Calculated properties

tetragonal CdCl2F2Rb2 (I4/mmm, no. 139), (100) surface plane, 9.1 Å thick by DFT (LDA) → EA 2.63 eV
hexagonal AlTi2 (P63/mmc, no. 194), (10-10) surface plane, 15.6 Å thick by DFT (LDA) → D(E) averaged from about 0.2 eV below to about 0.2 eV above EF 1.468 states/eV per atom
BaAgBiTe3 (P21/m), (010) surface, 4.5 Å film by hybrid DFT (HSE06) → IP 5.12 eV
SrNb2O6 (C2/m), N substituting for O (site 1 of 3), 1 in 18 by DFT (r2SCAN) → cell parameter a 10.11 angstrom, unit-cell edge length b 3.879 angstrom, cell parameter along the c axis 7.529 angstrom, mean nearest-neighbor distance dNN of the dopant site 1.888 angstrom, lattice volume change on a per-atom basis 0.623 %